We ran WC on ordered InP0.375As0.625 (Pm) (Pm chemical order, 46% hetero-pairs) (remark: doubtful: it includes the strain energy of another functional's geometry) and found that its energy relative to the Amm2 order with 42% unlike pairs is -0.504 meV/atom.